Within r2SCAN on r2SCAN+rVV10 geometries, a C atom (in C16H41N4Nb; bonded to 2 H, N and C; C-N 1.46 Å, C-C 1.53 Å; one of 5 alike) of reacted Nb(NtBu)(NEt2)3 (turned into C16H41N4Nb (with H2 from the slab, on O)) on α-cristobalite SiO2(101) with 4.9 single silanols per nm² (coverage 0.61 per nm²) (remark: other products may be lower) is found to have a Bader atomic charge q(C) in the electronic ground state of 0.40 e, a final-state Bader charge of C, including the core-hole charge of -0.74 e, a ΔN_Bader of the adsorbate (core-hole state minus ground state, overestimates charge transfer) of 0.12 and a full span of initial-state C 1s XPS shifts within the set of like atoms (highest − lowest) of 0.36 eV.